## gaseous C2F5I⁻, doublet, anion of: pentafluoroiodoethane
ωB97X-D3(BJ) results
minimum C-F bond length: 1.339 Å
maximum C–F bond length: 1.367 Å
interatomic distance d(C-C): 1.519 Å
internuclear distance of the C–I bond: 2.824 Å

## monoclinic gallium oxide, vacancy on the O sublattice (V(O)), on O bonded to 4 Ga at 2.01 Å on average, magnetization 0 μB per cell at charge +2 and 1 μB per cell at charge +1, not the lowest-energy form at charge +1
DD-r²SCAN results
remark: one charge is never the lowest (negative U)
(2+/+) charge transition level above the VBM: 4.65 eV
(2+/+) charge transition level below the CBM: 0.89 eV

## reaction Ni(dmap)2(g) + 4 SiH2I2(g) → NiSi2(s) + 2 CH3N(CH3)CH2C(CH3)O(g) + 2 SiI4(g) + 5 H2(g), dmap: 1-dimethylamino-2-propoxide
optB88-vdW//rev-vdW-DF2 results
remark: this method missed its lab check, putting depositions too far uphill
ΔE_rxn (electronic): 0.00 eV
free energy of reaction, ΔG_r, at 200 °C and a partial pressure of 1 bar for each gas: -2.95 eV
free energy of reaction, ΔG_r, at 300 °C and a partial pressure of 1 bar for each gas: -3.47 eV
free energy of reaction, ΔG_r, at 400 °C and a partial pressure of 1 bar for each gas: -4.00 eV

## cyclo[C(CH₂CH₃)(SiCl₃)CHCHCHCH]* → cyclo[C(CH₂CH₃)(SiCl₂)CHCHCHCH]* + Cl* on Ni-terminated δ-Ni₂Si(100) (axes b < a < c)
rev-vdW-DF2 results
d_TS(Si-Cl), breaking bond: 2.12 Å
imaginary frequency of the transition state (magnitude, rigid slab): 86 cm⁻¹
net Bader charge of the adsorbate at the transition state: -0.30 e
ZPE correction to E_a,fwd: 0.00 eV

## Cl-covered Si(001)-2×1, neutral Sn atom on Si's site, 2.36 nm² surface cell
ωB97M-V//r²SCAN+rVV10 results
remark: r2SCAN+rVV10 missed its lab check
energy of the atom in the sixth layer relative to the ninth layer: -0.01 eV

## niobium trialuminide (NbAl₃) (I4/mmm, No. 139), H at a vacancy trap on the Al sublattice, energetically most favorable Al site
RPBE on rescaled r²SCAN geometries results
remark: not checked against measurements; it has a very soft mode at the vacancy, so its vibrations are rough
log₁₀ c_v for 50% H trapping at 100 °C (c_v in vacancies per host atom): -12.4
log₁₀ c_v for 50% H trapping at 400 °C (c_v in vacancies per host atom): -7.4
log₁₀ c_v for 50% H trapping at 800 °C (c_v in vacancies per host atom): -5.1

## the reaction Ni(CH3CH(CH2)NC(CH3)NCH(CH3)CH3)(iPr-amd)* → Ni(iPr-amd)* + CH3CH(CH2)NC(CH3)NCH(CH3)CH3* on Al/Ni-terminated NiAl(110), iPr-amd: N,N'-diisopropylacetamidinate
RPBE//rev-vdW-DF2 results
transition-state energy relative to the adsorbed reactant: 0.01 eV

## InGaZnO₄ in the amorphous state, Zn atom (neighbours O at 1.96, 2.00, 2.01 and 2.07 Å; nearest metal In at 2.95 Å; 2.26 Å from the defect) at an O vacancy holding one H (charge 0; as H on metal; the missing O was bonded to 2 In, 1 Ga and 1 Zn; nearest metals Ga at 2.1 Å, In at 2.2 Å, Zn at 2.3 Å, In at 2.3 Å and Zn at 3.3 Å)
LAK on r²SCAN geometries results
remark: not checked against measurements; a learned potential made the glass; the structure isn't a minimum in HSE06; it may ionize in a larger cell; the isotropic part lacks core polarization; this form is never the stable one in HSE06
isotropic value of the ⁶⁷Zn hyperfine A tensor: 17.3 MHz
⁶⁷Zn hyperfine coupling A_xx (smallest-magnitude principal value): 13.4 MHz
intermediate-magnitude ⁶⁷Zn A-tensor principal component: 14.5 MHz
principal ⁶⁷Zn HFCC (largest in magnitude): 23.9 MHz

## parallel-aligned 2L InSe under interlayer sliding from AbbA-BccB to AbbA-CaaC stacking, 8 GPa pressure applied perpendicular to the layers, first letter is the lowest site, anion sites in capitals
HSE06-D3(BJ) on r²SCAN+rVV10 geometries results
remark: not checked against measurements; rough at this method's coarser settings
change in the vacuum-to-vacuum electric potential difference, top minus bottom: -12.2 mV
2D switchable OOP polarization (half the absolute change in dipole moment per area): 0.054 pC/m

## platinum (Pt) (Fm-3m, No. 225), Pt vacancy at the coherent (111) twin boundary
r2SCAN meta-GGA results
relaxation volume far from the fault: -6.9 Å3

## beta-silicon nitride, vacancy on the N sublattice (V(N)), charge -1, on the N site with 3 Si at 1.73 to 1.74 Å, atom: Si with 3 N at 1.73 to 1.80 Å, 1.7 Å from the defect
HSE06 ΔSCF on r²SCAN geometries results
remark: such values missed their lab check; the frozen core may make Si's shifts 10 to 20% too large
Si 2p XPS chemical shift relative to the defect-free host: -1.85 eV

## reaction of WCl₅ with SiH₄ to form W(SiH₃)Cl₄ and HCl in the gas phase
transition-state theory with Eckart tunneling on PBE0-D3(BJ)//ωB97X-D3(BJ) results
remark: not checked against measurements; strong spin-orbit coupling is left out
base-10 logarithm of the limiting high-pressure rate constant k_∞ in cm³ molecule⁻¹ s⁻¹ at 100 °C: -26.3
base-10 logarithm of the limiting high-pressure rate constant k_∞ in cm³ molecule⁻¹ s⁻¹ at 200 °C: -23.4
base-10 logarithm of the limiting high-pressure rate constant k_∞ in cm³ molecule⁻¹ s⁻¹ at 300 °C: -21.5
base-10 logarithm of the limiting high-pressure rate constant k_∞ in cm³ molecule⁻¹ s⁻¹ at 400 °C: -20.1

## silicon (Si), Zn–Cu defect pair (Zn(Si)–Cuᵢ), charge +1, spin 1, about C3v symmetry, nucleus: Zn with 4 Si at 2.27 to 2.56 Å and 1 Cu at 2.34 Å, part of the defect, 2.55 Å from the atom with the most spin
PBEsol on HSE06 geometries results
remark: the ground state is unsure; probably depends on the cell's size; rough, as it's sensitive to the k-mesh; the isotropic part lacks core polarization
isotropic hyperfine coupling constant of ⁶⁷Zn: -0.93 MHz
⁶⁷Zn anisotropic hyperfine constant b (A∥ = a + 2b): -2.33 MHz

## zinc-blende GeSi (F-43m, No. 216), substitutional Fe impurity at the Ge site (Fe(Ge)), ordered structure, charge state -1, 1 unpaired electron, free-carrier scattering neglected, defect concentration 1 × 10²⁰ cm⁻³
PBEsol (partly with r²SCAN force constants) + T-matrix and Boltzmann transport results
remark: the same calculation in r2SCAN missed its lab check on dopants that give free carriers; leaves out scattering by the defect's spin or reorientation; rough, as its electronic state depends on the k-points; the real, disordered material conducts heat much less well
average phonon-defect scattering rate at 0.5 THz: 0.44 ns⁻¹
average phonon-defect scattering rate at 1 THz: 18 ns⁻¹
average phonon-defect scattering rate at 1.5 THz: 370 ns⁻¹
average phonon-defect scattering rate at 2 THz: 57 ns⁻¹
average phonon-defect scattering rate at 3 THz: 63 ns⁻¹
average phonon-defect scattering rate at 4 THz: 61 ns⁻¹

## gas-phase dissociative electron attachment e⁻ + Si(CH2SiMe3)Cl3 → SiCl3 + CH2SiMe3⁻
B2GP-PLYP-D3(BJ)//ωB97X-D3(BJ) results
remark: not checked against measurements
thermodynamic threshold energy at 0 K: 3.25 eV

## amorphous Ga-Zn oxide (Ga:Zn = 5:1), Ga atom (neighbours O at 1.82, 1.83, 1.87 and 1.88 Å; nearest metal Ga at 2.97 Å; 4.37 Å from the defect) at an O vacancy (charge +1; the missing O was bonded to 3 Ga; nearest metals Ga at 1.8 Å, Ga at 1.9 Å, Ga at 2.9 Å, Zn at 3.7 Å and Ga at 3.7 Å)
HSE06 on r²SCAN geometries results
remark: not checked against measurements; a learned potential made the glass; this method's Ga and In couplings were 30 to 70% too small in two measured radicals; the isotropic part lacks core polarization; this form is never the stable one in HSE06
isotropic ⁶⁹Ga hyperfine interaction A_iso: 50.4 MHz
⁶⁹Ga hyperfine tensor principal component with the smallest absolute value: 47.7 MHz
⁶⁹Ga hyperfine tensor eigenvalue of second-largest magnitude: 48.0 MHz
⁶⁹Ga HFC tensor principal value of greatest magnitude: 55.5 MHz